DFT results

ramsdellite TiO2, +2.4% biaxial strain in the (100) plane, other dimensions held by GGA-PBEsol (remark: without LO-TO splitting) -> highest zone-center phonon 802 cm⁻¹; vs lab value: unstrained TiO2 (rutile, P42/mnm): highest zone-centre phonon = 24.78 THz (B2g mode, Raman scattering)
ordered Ba0.5Ca0.5WO4 [I-4] by r²SCAN -> formation energy -2.84 eV per atom
In4AlSbP4 [Imm2] by GGA-PBEsol -> volume 26.0 Å³ per atom
Fe2CrCSn [P4/mmm], +3% uniaxial strain along [001] by LDA -> density of states within about 0.2 eV of the Fermi level 0.857 states/eV per atom, spin polarisation near the Fermi level -44.86 %, largest spin moment on one atom 1.949 μB
SnSi7 [I-42m], at 1 GPa by PET-OMat-S (machine-learned potential) -> volume 21.7 Å³ per atom
TaPdTe3S [P3m1] by rev-vdW-DF2 -> formation energy -0.26 eV per atom
Nb2WAl [Fm-3m] by r²SCAN-L -> density of states within about 0.2 eV of the Fermi level 1.115 states/eV per atom, mean Fermi velocity 2.665 10⁵ m/s
Al2BAs3 [P3m1] by GGA-PBEsol -> lowest optical phonon at the zone centre (negative if imaginary) 61.39 cm⁻¹, mean lattice thermal conductivity at 300 K 30.07 W/(m K), lattice thermal conductivity across the c axis at 300 K 31.90 W/(m K), lattice thermal conductivity along the c axis at 300 K 26.39 W/(m K), mean lattice thermal conductivity at 300 K with a single isotope of each element 30.24 W/(m K)
Cu2Co2PtNi [P4/mmm], +0.5% biaxial strain in the (001) plane by LDA -> magnetic moment 0.65 μB per atom
Ta3Mo5 [Fmmm] by GGA-PBEsol -> bulk modulus 255 GPa
AgSF6 [Fm-3m] by HSE -> lowest optical phonon at the zone centre (negative if imaginary) 28.26 cm⁻¹
YZrCu2Ga2 [P-6m2] by r²SCAN+SOC -> formation energy -0.55 eV per atom